First-principles data

| compound | case | functional | remark | trap energy E_T − E_V for the +2/+1 transition, with E_V of 4H-SiC [eV] |
|---|---|---|---|---|
| C on Si's site near the interface of nitrided SiO2 on the polar faces of 4H-SiC | 1.1 Å into the 4H-SiC from interface 2, the C face, (000-1), of 4H-SiC against nitrided SiO2, at a site bonded to 2 C + 2 N | TASK | one site in one model; includes a wider rearrangement of the stack; its rebonding leaves an atom further out short of a bond; not converged with the cell's size; the same calculation in HSE06 missed its lab check | 0.64 |